Relaxed structures from a DFT study of C on Si's site near the interface of SiO2 on the polar faces of 4H-SiC

They can include metastable forms and reference structures, such as a clean host or a free molecule. Learned potentials proposed many of the starting structures, and made any amorphous part.

A periodic cell (C183H16O126Si239, charge +1, net moment 1 μB), relaxed in HSE06:
564
Lattice="10.6704 11.089 0 -11.524 11.089 0 -0.8096 0.6209 25.9901" pbc="T T T"
C 4.055 4.643 0.511
C 3.623 15.729 0.523
C 3.163 7.639 0.639
C 2.723 18.723 0.599
C 0.966 5.31 0.734
C -4.953 6.87 0.705
C 6.148 6.877 0.712
C -2.833 9.039 0.708
C 8.268 9.049 0.697
C 7.525 12.15 0.738
C -3.566 12.151 0.731
C -6.591 12.731 0.651
C 4.475 12.741 0.702
C 0.539 16.407 0.721
C 1.882 2.393 0.772
C -1.086 3.06 0.798
C -1.919 6.076 0.811
C 0.174 8.298 0.816
C -5.799 9.827 0.787
C 5.297 9.833 0.791
C -8.785 10.576 0.767
C 2.302 10.568 0.782
C -0.684 11.214 0.777
C 10.419 11.214 0.769
C 1.448 13.482 0.784
C -1.516 14.158 0.791
C -4.499 14.994 0.785
C 6.596 14.987 0.789
C -2.342 17.175 0.797
C -0.251 19.392 0.806
Si 2.747 5.863 1.18
Si -7.9 13.996 1.242
Si 2.318 16.953 1.178
Si -6.232 8.096 1.328
Si 4.869 8.1 1.344
Si -4.07 10.338 1.278
Si 7.026 10.34 1.278
Si 3.18 14.001 1.276
Si -5.794 16.231 1.303
Si 5.303 16.226 1.306
Si -3.676 18.426 1.348
Si 1.46 19.922 1.342
Si 0.603 3.59 1.398
Si -2.366 4.327 1.398
Si -0.233 6.593 1.447
Si -3.251 7.329 1.354
Si 1.885 8.825 1.361
Si -1.124 9.509 1.386
Si 4.018 11.049 1.387
Si -7.067 11.055 1.37
Si -10.071 11.764 1.392
Si 1.02 11.761 1.4
Si -4.932 13.277 1.357
Si 6.158 13.275 1.367
Si 0.171 14.684 1.391
Si -2.794 15.425 1.39
Si -0.658 17.688 1.44
Si -1.549 20.602 1.382
Si -1.899 12.468 1.503
Si 9.197 12.465 1.506
C 2.747 5.85 3.131
C 2.319 16.943 3.125
C -3.227 7.325 3.235
C -6.229 8.079 3.212
C 4.872 8.081 3.225
C 1.899 8.81 3.245
C -4.068 10.321 3.193
C 7.029 10.321 3.195
C -7.067 11.044 3.246
C -4.934 13.249 3.241
C 6.161 13.247 3.249
C -7.907 13.994 3.167
C 3.183 13.998 3.187
C -5.802 16.209 3.2
C 5.296 16.207 3.202
C -3.652 18.418 3.231
C 1.475 19.902 3.229
C 0.615 3.616 3.273
C -2.366 4.363 3.269
C -0.227 6.578 3.298
C -1.104 9.528 3.265
C 4.027 11.041 3.259
C -10.06 11.765 3.267
C 1.034 11.764 3.274
C -1.928 12.487 3.336
C 9.171 12.484 3.339
C 0.186 14.711 3.267
C -2.793 15.458 3.262
C -0.654 17.67 3.29
C -1.53 20.619 3.261
Si 2.338 4.133 3.827
Si 4.443 6.349 3.829
Si -4.512 8.579 3.833
Si 6.587 8.58 3.838
Si -6.219 14.484 3.847
Si 1.906 15.226 3.831
Si 4.016 17.438 3.825
Si 0.206 1.903 3.928
Si -0.657 4.85 3.899
Si -3.664 5.601 3.858
Si 1.492 7.077 3.859
Si -1.521 7.81 3.892
Si -7.495 9.315 3.865
Si 3.6 9.312 3.877
Si 0.612 10.031 3.889
Si -2.376 10.759 3.902
Si 8.72 10.758 3.903
Si -5.357 11.526 3.864
Si 5.739 11.524 3.87
Si -8.343 12.276 3.861
Si 2.75 12.274 3.871
Si -0.223 12.994 3.926
Si -3.231 13.732 3.891
Si 7.867 13.729 3.897
Si 4.878 14.483 3.854
Si -1.086 15.943 3.894
Si -4.092 16.693 3.854
Si 1.066 18.171 3.851
Si -1.948 18.902 3.889
Si 0.187 21.123 3.881
C 2.342 4.129 5.737
C -3.658 5.599 5.748
C 4.45 6.347 5.732
C -4.511 8.569 5.732
C 6.587 8.57 5.736
C -6.214 14.474 5.746
C 4.883 14.474 5.75
C 1.912 15.221 5.737
C -4.086 16.69 5.745
C 4.024 17.437 5.727
C 1.064 18.168 5.745
C 0.198 1.901 5.8
C -0.657 4.853 5.776
C 1.491 7.076 5.753
C -1.515 7.811 5.773
C -7.493 9.308 5.758
C 3.604 9.307 5.768
C 0.618 10.033 5.781
C -2.376 10.759 5.78
C 8.721 10.759 5.781
C -5.357 11.51 5.754
C 5.74 11.509 5.759
C -8.343 12.266 5.762
C 2.754 12.265 5.768
C -0.229 12.992 5.797
C -3.231 13.726 5.77
C 7.868 13.725 5.775
C -1.085 15.944 5.77
C -1.943 18.901 5.769
C 0.192 21.123 5.774
Si 0.639 3.632 6.385
Si -2.371 4.364 6.376
Si 2.761 5.847 6.387
Si -0.218 6.581 6.375
Si -3.235 7.331 6.362
Si -6.215 8.071 6.368
Si 4.883 8.07 6.374
Si 1.905 8.8 6.395
Si -1.089 9.534 6.402
Si -4.085 10.281 6.394
Si 7.013 10.28 6.398
Si -7.062 11.03 6.39
Si 4.035 11.029 6.395
Si -10.044 11.761 6.405
Si 1.052 11.76 6.407
Si -1.948 12.488 6.385
Si 9.15 12.487 6.388
Si -4.941 13.23 6.377
Si 6.157 13.229 6.381
Si -7.913 13.985 6.389
Si 3.183 13.986 6.389
Si 0.21 14.722 6.381
Si -2.8 15.455 6.372
Si -5.798 16.204 6.361
Si 5.301 16.204 6.361
Si 2.333 16.938 6.382
Si -0.645 17.672 6.368
Si -3.662 18.42 6.361
Si 1.479 19.891 6.388
Si -1.516 20.624 6.398
C -3.235 7.334 8.236
C -2.794 15.448 8.248
C -5.799 16.202 8.244
C 5.3 16.202 8.242
C -0.638 17.672 8.243
C -3.662 18.423 8.236
C 0.647 3.629 8.262
C -2.365 4.359 8.253
C 2.76 5.842 8.285
C -0.21 6.583 8.25
C -6.21 8.066 8.262
C 4.887 8.065 8.268
C -9.189 8.799 8.277
C 1.908 8.797 8.284
C -1.085 9.536 8.285
C -4.083 10.281 8.285
C 7.014 10.281 8.288
C -7.063 11.022 8.286
C 4.035 11.022 8.29
C -10.044 11.761 8.294
C 1.053 11.76 8.295
C -1.947 12.481 8.256
C 9.151 12.481 8.259
C -4.944 13.216 8.259
C 6.155 13.216 8.261
C -7.911 13.975 8.288
C 3.187 13.976 8.286
C 0.218 14.718 8.257
C 2.333 16.932 8.277
C -1.512 20.626 8.281
Si -1.933 6.117 8.826
Si -1.483 14.195 8.845
Si -4.533 14.947 8.834
Si 6.566 14.947 8.835
Si -2.361 17.204 8.821
Si -1.055 3.106 8.851
Si 1.054 5.347 8.917
Si -4.931 6.832 8.885
Si -7.907 7.566 8.912
Si 3.19 7.566 8.92
Si 0.2 8.301 8.906
Si -2.8 9.047 8.902
Si -5.788 9.785 8.919
Si 5.31 9.784 8.924
Si -8.765 10.524 8.915
Si 2.333 10.522 8.919
Si -11.76 11.267 8.908
Si -0.664 11.267 8.908
Si -3.649 12.007 8.913
Si 7.449 12.007 8.916
Si -6.641 12.741 8.94
Si 4.457 12.741 8.94
Si -9.613 13.49 8.929
Si 1.484 13.49 8.923
Si -7.49 15.696 8.921
Si 3.608 15.698 8.915
Si 0.627 16.435 8.906
Si -5.359 17.92 8.889
Si -0.228 19.39 8.896
Si -3.227 20.135 8.9
C -1.039 3.09 10.711
C -1.93 6.12 10.674
C -1.469 14.179 10.704
C -4.539 14.933 10.683
C 6.561 14.933 10.684
C -2.359 17.206 10.668
C 1.055 5.339 10.828
C -4.927 6.827 10.78
C -7.901 7.563 10.815
C 3.198 7.563 10.827
C 0.2 8.292 10.797
C -2.799 9.043 10.796
C -5.787 9.782 10.823
C 5.313 9.78 10.828
C -8.769 10.521 10.804
C 2.332 10.52 10.807
C -11.762 11.271 10.8
C -0.665 11.271 10.798
C -3.644 12.009 10.822
C 7.455 12.007 10.826
C -9.614 13.494 10.838
C 1.484 13.495 10.827
C -7.484 15.692 10.83
C 3.615 15.695 10.819
C 0.628 16.427 10.814
C -5.355 17.914 10.785
C -0.23 19.379 10.785
C -3.226 20.129 10.794
C -6.643 12.736 10.87
C 4.457 12.736 10.867
Si -2.36 4.352 11.091
Si -2.789 15.439 11.086
Si -5.322 5.09 11.382
Si -0.253 6.559 11.404
Si -3.211 7.297 11.385
Si -9.198 8.793 11.409
Si 1.904 8.795 11.426
Si -1.08 9.54 11.395
Si -4.076 10.278 11.434
Si 7.025 10.275 11.437
Si -10.05 11.76 11.413
Si 1.048 11.761 11.406
Si -1.934 12.512 11.447
Si -4.916 13.249 11.447
Si 6.183 13.249 11.447
Si -5.75 16.176 11.388
Si 2.34 16.927 11.446
Si -0.681 17.644 11.387
Si -3.639 18.383 11.384
Si -1.508 20.626 11.387
Si -1.507 1.423 11.452
Si 0.606 3.617 11.465
Si 2.769 5.839 11.459
Si -6.192 8.055 11.454
Si 4.907 8.055 11.466
Si -7.075 10.995 11.478
Si 4.027 10.995 11.481
Si -7.922 13.983 11.508
Si 3.177 13.986 11.495
Si 0.179 14.705 11.45
C -2.351 4.333 12.814
C -2.781 15.42 12.809
C -5.274 5.074 13.261
C -0.279 6.528 13.308
C -3.191 7.264 13.281
C 1.891 8.789 13.305
C -1.076 9.553 13.264
C -4.076 10.276 13.322
C 7.029 10.27 13.328
C -10.048 11.755 13.278
C 1.055 11.759 13.263
C -5.702 16.16 13.269
C -0.706 17.609 13.288
C -3.617 18.348 13.282
C 1.456 19.873 13.284
C -1.505 20.636 13.257
C -1.511 1.447 13.431
C 0.568 3.617 13.426
C 2.792 5.852 13.365
C -6.172 8.044 13.393
C 4.931 8.046 13.411
C -7.079 10.972 13.405
C 4.029 10.975 13.406
C -1.937 12.537 13.422
C -4.899 13.258 13.38
C 6.201 13.259 13.379
C 0.14 14.706 13.403
C 2.361 16.937 13.352
C -7.941 13.997 13.482
C 3.161 14.003 13.456
Si -0.901 4.788 13.849
Si -3.455 5.432 13.786
Si -1.498 7.811 13.85
Si -1.325 15.871 13.835
Si -3.881 16.515 13.786
Si -1.92 18.889 13.831
Si -2.739 2.878 13.871
Si -6.539 6.287 13.908
Si 4.565 6.288 13.926
Si 1.43 7.066 13.907
Si -10.478 10.026 13.872
Si 0.625 10.038 13.882
Si -2.365 10.772 13.918
Si 8.736 10.769 13.921
Si -3.164 13.962 13.866
Si 4.928 14.496 13.948
Si 0.999 18.148 13.885
Si 0.223 1.861 14.004
Si -4.43 8.521 13.95
Si 6.675 8.518 13.961
Si -7.533 9.202 14.009
Si 3.573 9.21 14.041
Si -5.354 11.511 13.961
Si 5.753 11.51 13.962
Si -8.366 12.22 13.983
Si 2.74 12.23 13.958
Si -0.199 12.953 13.988
Si -6.17 14.493 13.961
Si 1.823 15.272 14.031
Si 2.251 4.194 14.052
C -2.379 4.403 15.129
C -2.797 15.486 15.125
H 0.839 18.221 15.333
H 1.284 7.137 15.358
O -6.312 6.146 15.541
O -1.564 7.951 15.481
O -10.437 10.163 15.525
O 0.681 10.2 15.526
O -2.366 10.521 15.55
O -1.962 19.017 15.466
O 4.816 6.146 15.557
O -4.111 8.567 15.582
O 7.02 8.554 15.599
O -7.752 8.908 15.629
O 8.759 10.507 15.558
O -5.48 11.525 15.58
O 5.671 11.501 15.583
O -8.595 12.071 15.621
O 2.529 12.113 15.589
O -0.001 12.731 15.65
O -5.996 14.701 15.593
O 5.101 14.706 15.578
O 0.407 1.613 15.675
O 2 4.5 15.669
O 3.392 8.938 15.669
O 1.562 15.542 15.653
Si -2.618 9.014 16.116
Si -3.005 20.084 16.103
H -2.399 4.447 16.214
Si -10.026 11.577 16.22
Si 1.107 11.621 16.211
H -2.812 15.523 16.211
Si -6.33 15.981 16.52
Si 4.763 15.986 16.502
H -0.708 1.703 17.143
Si 2.422 5.149 17.1
O 2.531 6.761 17.112
Si -7.951 8.173 17.062
Si 3.175 8.252 17.135
Si -5.335 11.843 17.139
Si 5.829 11.847 17.134
H -1.149 12.806 17.061
Si 1.983 16.179 17.084
O 2.038 17.795 17.075
O -4.104 12.867 17.32
O 7.048 12.893 17.291
O -7.636 15.633 17.407
O 3.462 15.619 17.388
O -4.832 5.272 17.641
O -6.499 8.13 17.745
O -2.381 8.986 17.689
O -6.67 12.559 17.736
O 4.491 12.552 17.721
O -5.254 16.336 17.673
O -2.697 20.016 17.681
O 4.649 8.203 17.822
O -9.963 11.367 17.844
O 1.227 11.471 17.811
O -5.073 10.42 17.879
O 6.136 10.441 17.903
O -1.528 12.601 17.926
O -1.093 1.527 18.012
O -8.925 9.025 18.053
O 2.179 9.105 18.085
O 1.505 4.629 18.328
O 1.097 15.663 18.339
Si -2.932 13.214 18.371
Si 8.173 13.289 18.376
O -2.353 3.815 18.478
O -2.808 14.838 18.515
O -2.192 6.511 18.646
Si -5.54 9.067 18.633
Si 5.646 9.119 18.696
O -2.571 17.538 18.734
Si -2.719 8.017 18.927
Si -9.57 10.203 18.902
Si 1.503 10.309 18.931
Si -3.054 19.059 18.901
O -4.323 8.123 19.103
Si -7.036 13.3 19.131
Si 4.129 13.299 19.113
Si -5.229 5.039 19.233
O 2.555 13.64 19.224
O -8.598 13.691 19.245
O -4.608 19.298 19.202
Si -5.669 16.091 19.26
Si -2.407 5.117 19.443
O 5.029 14.582 19.412
O -6.091 14.548 19.451
Si -2.842 16.112 19.501
O -0.387 20.7 19.517
Si 1.849 3.731 19.646
O 0.093 9.988 19.64
Si 1.463 14.739 19.634
H -6.27 5.947 19.706
H -6.692 17.02 19.729
O -3.373 12.518 19.762
O 7.661 12.654 19.782
O -6.364 9.525 19.933
O 4.878 9.576 20.02
O -3.878 5.224 20.106
O -4.315 16.284 20.136
O 0.481 3.048 20.183
O -8.702 10.581 20.212
O 2.51 10.674 20.167
O 0.089 14.063 20.162
O -2.118 19.549 20.245
O -2.016 8.567 20.254
O -6.691 12.218 20.27
O 4.544 12.255 20.259
C -0.968 20.056 20.449
O -1.301 4.947 20.6
Si -7.112 10.728 20.674
Si 4.051 10.787 20.675
O -1.741 15.911 20.659
Si -0.984 9.673 20.802
O 2.425 4.649 20.878
O 2.052 15.616 20.897
Si -0.55 3.681 21.276
O -1.851 10.955 21.279
Si -2.869 12.213 21.26
Si 8.021 12.481 21.333
Si -0.947 14.633 21.281
O 8.817 11.025 21.392
O -0.434 19.925 21.606
O -1.657 2.605 21.728
O -2.006 13.513 21.715
O 0.657 17.639 21.707
O 1.078 6.715 21.767
O -0.224 9.022 22.072
Si 1.656 5.256 22.178
O -6.598 10.643 22.203
O 4.479 10.732 22.232
O -4.2 11.984 22.175
Si 1.265 16.202 22.185
O 6.719 12.347 22.273
O 0.388 4.257 22.479
O -0.006 15.216 22.487
Si -0.163 18.618 22.669
Si 0.21 7.645 22.769
Si -5.497 11.507 23.051
Si 5.543 11.586 23.113
O -1.109 6.8 23.224
O -1.532 17.928 23.18
O 2.532 5.479 23.515
O 2.087 16.548 23.529
O -6.331 12.643 23.807
O 0.747 19.117 23.882
O 4.696 12.583 24.003
O -2.262 4.473 24.126
O 1.158 7.936 24.052
O -2.662 15.579 24.112
O 6.212 10.664 24.229
O -7.364 14.804 24.246
O -1.353 2.035 24.319
O -6.045 6.003 24.32
O -7.163 8.201 24.258
O 3.936 8.227 24.287
O -4.428 8.25 24.298
O -8.699 10.162 24.349
O -2.414 10.402 24.349
O -4.958 10.646 24.291
O -11.094 11.257 24.338
O -1.771 13.137 24.332
O 3.695 14.787 24.259
O -6.462 17.111 24.318
O -4.851 19.346 24.301
O -2.792 21.464 24.335
O 2.37 10.151 24.358
O -0.027 11.236 24.356
O -8.91 12.711 24.382
O 2.114 12.724 24.427
Si -1.5 5.888 24.492
Si -1.922 17.003 24.475
Si -7.841 16.269 24.62
Si 3.248 16.258 24.639
Si -8.649 8.602 24.742
Si -5.788 7.522 24.831
Si 5.307 7.538 24.838
Si 2.439 8.594 24.784
Si -3.798 9.682 24.846
Si 7.324 9.684 24.831
Si -7.441 13.305 24.755
Si 3.57 13.314 24.837
Si 1.466 11.336 24.935
Si -9.599 11.357 24.921
Si -1.484 11.642 24.907
Si 9.635 11.639 24.899
Si -2.302 3.131 25.065
Si -2.726 14.233 25.06
O -0.096 5.676 25.314
O -4.083 13.256 25.343
O -0.505 16.831 25.281
O -2.54 6.775 25.37
O 7.016 13.244 25.354
O -2.961 17.884 25.351
H 0.989 3.025 25.669
H -0.65 8.873 25.712
H -6.637 10.467 25.685
H 4.451 10.471 25.688
H 0.57 14.108 25.68
H -5.283 15.6 25.681
H 5.818 15.59 25.685
H -1.086 19.968 25.702
